DFT results

## tetragonal Ga9Li2NaTi8 in P4/nmm
r²SCAN+rVV10 results
V/N: 16.8 Å³ per atom

## triclinic ordered In0.5Al0.5N in P1
r²SCAN+rVV10 results
V/N: 12.7 Å³ per atom

## triclinic HN71W4 in P1
HSE06+D3 results
V/N: 15.5 Å³ per atom

## orthorhombic Ge3S2Se in Pnma
r²SCAN+rVV10 results
V/N: 22.1 Å³ per atom

## tetragonal AlW3 in P4/mmm
DFT-r2SCAN results
V/N: 15.6 Å³ per atom

## tetragonal B5Ba10CuN12 in I-42m
DFT-r2SCAN results
V/N: 19.9 Å³ per atom

## hexagonal CMgN2W2 in P63/mmc
DFT-r2SCAN results
V/N: 9.9 Å³ per atom

## Mo3Ga2B4 in Immm
DFT-r2SCAN results
V/N: 10.6 Å³ per atom

## tetragonal Ge2N4Sc5 in P4mm, no spin
DFT-r2SCAN results
V/N: 14.0 Å³ per atom

## triclinic Al4B4O14PbSr in P-1
DFT-r2SCAN results
V/N: 12.3 Å³ per atom

## triclinic O17S6 in P1
DFT-r2SCAN results
V/N: 14.5 Å³ per atom

## triclinic BCa8O48Ru8Sr8Y7 in P1
DFT-r2SCAN results
V/N: 13.3 Å³ per atom